{"compound": "isolated slab with 2 metal-atom layers built from bulk antipolar Pbca HfO2 in the (001) orientation", "system": "orientation given in the axes of a 10.0 × 5.2 × 5.0 Å cell, both faces clean", "method": "HSE06 on r2SCAN+rVV10 geometries", "remark": "not checked against measurements; the film left that phase as it relaxed, and what it became depends on the search", "excess energy per surface area (mean of both faces, relative to the crystal) [J/m²]": 1.106, "energy relative to the bulk monoclinic (P21/c) phase [meV per cation]": 956.0}
{"compound": "AlN (aluminium nitride)", "system": "B_Al-Li_Al, 0 charge state, S = 1, near-C1 symmetry", "method": "PBEsol on HSE06 geometries", "net spin on all the Al atoms [electrons]": 0.04, "net spin on all the B atoms [electrons]": -0.01, "net spin on all the Li atoms [electrons]": 0.06, "net spin on all the N atoms [electrons]": 1.91}
{"compound": "wurtzite GaN with Ca on 16.7% of the cation sites and Nb on 8.33% of the cation sites", "system": "stress-free, one quasi-random Ga36Ca8Nb4N48 cell, uniform polarization reversal through the layered hexagonal structure", "method": "r²SCAN", "remark": "the same calculation in r2SCAN+rVV10 missed its lab check; real films switch at far lower fields", "intrinsic coercive field from the path's steepest slope (forward) [MV/cm]": 34.4, "intrinsic coercive field from the path's steepest slope (backward) [MV/cm]": 31.6}
{"compound": "W at the Σ17 (410)[001] symmetric tilt grain boundary in fcc Cu", "system": "1.26 solute atoms per nm²", "method": "r²SCAN", "remark": "this method missed its lab check", "segregation energy from its most stable site in bulk Cu (negative if bound) (most stable site) [eV]": -0.70}
{"compound": "reaction Mo(CH2CHCH2)Cp(CO)2* → MoCp(CO)2* + CH2CHCH2* on Mo(110) precovered with 4.6 O per nm²", "system": "cell cross-section 1.75 nm^2", "method": "RPBE//rev-vdW-DF2", "remark": "the clean surface's value is doubtful", "energy of the transition state less that on the clean surface, both relative to the gas [eV]": 0.87}
{"compound": "gas-phase protolysis Hf(N(CH3)2)3Cp + CH3OH → Hf(N(CH3)2)3(CH3O) + CpH", "method": "ωB97M-V//ωB97X-D3(BJ)", "Eckart tunneling factor at the highest transition state (100 °C)": 2.4, "Eckart tunneling factor at the highest transition state (200 °C)": 1.7, "Eckart tunneling factor at the highest transition state (300 °C)": 1.4, "Eckart tunneling factor at the highest transition state (400 °C)": 1.3}
{"compound": "reaction Hf(CH3)Cp2* → Hf(CH3)(Cp)* + (Cp)* on Si-terminated HfSi(210) (axes b < c < a)", "method": "rev-vdW-DF2", "remark": "this method puts whole depositions too far uphill", "reaction energy (each species adsorbed separately) [eV]": -0.55}
{"compound": "ordered Ga0.75Al0.25P", "space_group": "#215", "system": "point defect Mn_Al, alloy with ordered site occupancies", "method": "HSE06", "distance from the Mn atom to its nearest neighbour, P (charge +1) [Å]": 2.37, "displacement of the Mn atom from the lattice site (charge +1) [Å]": 0.04, "distance from the Mn atom to its nearest neighbour, P (charge 0) [Å]": 2.39, "displacement of the Mn atom from the lattice site (charge 0) [Å]": 0.00, "distance from the Mn atom to its nearest neighbour, P (charge -1) [Å]": 2.42, "displacement of the Mn atom from the lattice site (charge -1) [Å]": 0.00}
{"compound": "TiSi (titanium monosilicide)", "space_group": "#62", "system": "W diffusion via vacancies, replacing titanium, paired with a titanium vacancy, axes b < c < a, rich limits from the pure elements or spontaneous vacancy formation, competing compounds not considered", "method": "PBEsol on r2SCAN geometries", "remark": "the same calculation in r2SCAN missed its lab check; diffusion in real samples may be far faster", "activation energy of diffusion with equilibrium vacancies (Ti-rich) [eV]": 7.29, "activation energy of diffusion with equilibrium vacancies (Si-rich) [eV]": 5.58}
{"compound": "single Mn atom adsorbed on Al(110)", "method": "GGA-PBEsol", "remark": "the same calculation in r2SCAN+rVV10 missed its lab check on metal adatoms; the adatom is metastable, as it's lower once it enters or rearranges the surface", "adsorption energy from the free atom (negative if bound) [eV]": -3.688}
{"compound": "amorphous oxide of In and Ga in the atomic ratio 2:1", "system": "In atom (with a share of the trapped electrons; neighbours O at 2.15, 2.28, 2.38 and 2.41 Å; nearest metal In at 3.02 Å; 3.02 Å from the defect) at interstitial H (charge -1; as a hydroxyl; nearest metals In at 2.8 Å, In at 2.8 Å, In at 3.0 Å, In at 3.0 Å and In at 3.2 Å)", "method": "HSE06 on r2SCAN geometries", "remark": "such values missed their lab check, which had only other elements; a learned potential made the glass; metals trap two of the electrons, and in HSE06 such forms are almost never as stable as charge +1; includes a lasting rearrangement of the glass", "quadrupole coupling C_Q of ¹¹⁵In [MHz]": -374, "field-gradient asymmetry η": 0.30}
{"compound": "GaAs (gallium(III) arsenide)", "space_group": "#216", "system": "Cu interstitial at the Ga core of the vacancy-type Frank partial, Burgers vector b = 1/3⟨111⟩, dislocation line ∥ ⟨110⟩, stacking fault plane (111), most stable core found, defect spacing along the line 16.0 Å", "method": "HSE06 on r2SCAN geometries", "remark": "not checked against measurements; includes the potential of a charged line, which depends on the cell", "transition level above the bulk valence band (+1/-1, at the core) [eV]": 0.86}